formula & system & functional & O–Mo–O interatomic angle [degrees] \\
\hline
gaseous MoO2FCl & name: chlorofluorodioxomolybdenum & ωB97X-D3(BJ) & 107 \\